Si(110) surface with all other sites capped by H, band of the antisymmetric Si-H stretch of SiH3 bonded to Si (one mode per cell) at the reacting site after the step Si2H6(g) → Si2H5* + H* (at two bonded surface atoms (bare Si and bare Si)), 1.3 nm² cell by PBEsol (remark: not checked against measurements; the product may have lower forms) → IR intensity per cell with the field normal to the surface 0.3 km/mol
the gas-phase dissociative electron attachment e⁻ + SiF2ClI → SiFClI⁻ + F by r2SCAN-D4//ωB97X-D3(BJ) (remark: not checked against measurements) → thermochemical threshold at 0 K 3.66 eV
amorphous form of InGaZnO4, O atom (bonded to 3 In; 3.20 Å from the defect) at an O vacancy (charge +2; the missing O was bonded to 2 In and 1 Ga; nearest metals In at 2.3 Å, Ga at 2.9 Å, In at 3.0 Å, Ga at 3.7 Å and Ga at 3.8 Å) by HSE06 on r2SCAN geometries (remark: such values missed their lab check; a learned potential made the glass; the sign means little, as η is near 1) → nuclear quadrupole coupling constant C_Q of ¹⁷O 4.52 MHz
defect-pyrochlore-type KTaO3, stress-free by LDA (remark: not checked against measurements; the defect-pyrochlore cell's phonons weren't tested) → ΔE vs. perovskite 344.3 meV per formula unit
non-crystalline In–Ga–Zn oxide with [In]:[Ga]:[Zn] = 2:1:1, Ga atom (bonded to 6 O; 3.95 Å from the defect) at an O vacancy holding two H (charge 0; as two H on metals; the missing O was bonded to 1 In, 1 Ga and 2 Zn; nearest metals In at 1.9 Å, Ga at 2.0 Å, Zn at 2.1 Å, Zn at 2.2 Å and Zn at 3.6 Å) by HSE06 on r2SCAN geometries (remark: such values missed their lab check; a learned potential made the glass) → nuclear quadrupole coupling constant C_Q of ⁷¹Ga -15.9 MHz
gas-phase reaction MoO2(NEtMe)2 → MoO2(NEtMe) + NEtMe by a collision-limit estimate on CCSD(T)//PBE0-D3(BJ) (remark: not checked against measurements) → log10 of an upper bound on the high-pressure rate constant in s⁻¹ at 200 °C -15.7, log10 of an upper bound on the high-pressure rate constant in s⁻¹ at 300 °C -9.4, log10 of an upper bound on the high-pressure rate constant in s⁻¹ at 400 °C -5.0
Si–O bond scission in Si(OSiH3)3-OSiH3, a molecular model of SiO2, via acidic hydrolysis with H3O⁺ in water, 3 further explicit waters, etchant at 1 mol/L, associative path by ωB97M-V/C-PCM//B3LYP-D4 (remark: this method missed its lab check; the change with temperature is unreliable; the vibrations don't confirm a saddle; probably too high, as the hydronium must stay beside the bond) → per-bond log10 TST rate (rate in s⁻¹) for 1 M etchant at T = 80 °C -5.2, per-bond log10 TST rate (rate in s⁻¹) for 1 M etchant at T = 160 °C -3.9
gaseous HfCpCl3, name: trichloro(cyclopentadienyl)hafnium by ωB97M-V//ωB97X-D3(BJ) (remark: not checked against measurements) → vertical ionization potential 9.82 eV, ionization energy (adiabatic) 9.32 eV, vertical electron affinity 0.29 eV, adiabatic electron affinity EA_ad 0.71 eV, negative-ion vertical detachment energy 1.15 eV